Formula  Theory  Remark  Result
Pm-3m Ti3AlN(100) on Pm-3m BaSnO3(100), fit 3  r²SCAN+rVV10  this method failed a lab check: work of separation  work of separation 2.86 J/m²
orthorhombic SrNbO3(010) deposited on orthorhombic perovskite SrRuO3(010)  r²SCAN+rVV10  -  work of separation 3.97 J/m²; shortest distance across 2.10 Å; contact potential -2.34 eV
cubic CdTe(100) deposited on orthorhombic Ba5Sb4(100)  r²SCAN+rVV10  -  work of separation 1.39 J/m²; shortest distance across 2.83 Å; interface dipole 1.05 eV
orthorhombic NaAlF4(010) deposited on orthorhombic Bi2TeO6(010)  r²SCAN+rVV10  -  work of separation 0.431 J/m²; shortest distance across 2.32 Å; interface dipole -1.01 eV